Computed values

r²SCAN+D3(BJ) predicts that AgAl$_{2}$ClO$_{3}$ (Cm, No. 8) has a calculated lowest direct bandgap of 2.484 eV.